the Bethe-Salpeter equation for an X-ray absorption spectrum (on r2SCAN's bands) predicts that Ca4(O2)F6 (C2/m) has a BSE absorption cross-section at the first O K-edge peak of 5.45 Mb.